First-principles data

Formula, System, Theory, Remark, Result
Σ57 (871)[-111] symmetric tilt grain boundary in fcc Ir, -, PBEsol, not checked against measurements, interfacial work of separation 5.04 J/m²
bare tungsten(110), "HfCl4 adsorbed on a full inhibitor layer of HCOOH (bound by HCOOH → CHO2* + ½ H2; 7.4 per nm²), less one molecule per cell,, 1.48 nm² slab cell, gas phase at 10 Pa", transition-state theory on optB88-vdW//r2SCAN+rVV10, not checked against measurements; with estimated vibrations, "common logarithm of the fraction of sites occupied by the intact molecule at equilibrium at 250 °C, disregarding reactions 0.0"
vacant O site near the boundary between non-crystalline Al2O3 and non-crystalline In3GaZn2O8, "1.4 Å into the amorphous Al2O3 from interface 2, total charge +2, reaction: H in the O vacancy + H on a nearby anion → the vacancy + H2", HISS, one path at one site in one model; the reactants have a lower arrangement; the products have a lower arrangement; not checked against measurements, "energy difference between final and initial states, E_f − E_i 0.83 eV"
amorphous In-Ga-Zn oxide (In:Ga:Zn = 1:3:6), "Zn atom (bonded to 5 O at 1.95 to 2.36 Å), defect-free, quenched sample 2", r2SCAN, such values missed their lab check; a learned potential made the glass, electric quadrupole interaction constant C_Q(⁶⁷Zn) 18.4 MHz; η_Q 0.84